Computed values

bct Sn [I4/mmm, #139] / optB86b-vdW / computed band gap: 0.0 eV [measured: Sn (α, Fd-3m): band gap 0.0 eV (0 K)]
GeSi3C3Sn [Amm2], (010) surface, 6.9 Å film / optPBE-vdW / computed band gap: 0.0 eV
CsMnBiCl6 [P312], (11-20) surface, 6.8 Å film / GGA-PBEsol / computed band gap: 2.6 eV
Au2Al, (001) film, ~11 Å thick, outermost Au replaced by Ag / HSE / computed band gap: 0.0 eV
omega-Ta [P6/mmm, #191] / r²SCAN / computed band gap: 0.0 eV [measured: Ta (Im-3m): band gap 0 eV (a metal, no gap)]
BaIrSnGe [P4/nmm, #129], (100) surface, film 8.4 angstroms in thickness / r²SCAN+D3(BJ) / computed band gap: 0.0 eV
Heusler TiPd2Sn [Fm-3m] / HSE / computed band gap: 0.0 eV
InGaAlP3 [Cc], (010) surface, 17.8 Å film / HISS / computed band gap: 2.2 eV
PbMn2O6 [P-31m], (11-20) surface, 9.8 Å film / PBEsol+DMFT (remark: not the ground state) / computed band gap: 0.0 eV
Mg6ZnIn2 [P-62m, #189], (10-10) surface, film 14.0 angstroms in thickness / r²SCAN+rVV10 / computed band gap: 0.0 eV
Ca4AgCuN2 [Amm2, #38], (110) surface, film 5.7 angstroms in thickness / HISS / computed band gap: 0.0 eV
Cs2VOF5 [I4mm, #107] / HSE / computed band gap: 4.9 eV
Mg2Zn3STe4 [R3m], (11-20) surface, 6.4 Å film / HSEsol / computed band gap: 2.6 eV
V2Sn3Se10 [C2/m, #12], sheet, thickness of 2 layers / HSE06+D3(BJ) / computed band gap: 0.0 eV
BeCd2Hg2S5 [P1, #1] / r²SCAN / computed band gap: 1.3 eV
YAu2Ga2 [P4/nmm, #129], (100) surface, film 8.5 angstroms in thickness / HSE / computed band gap: 0.0 eV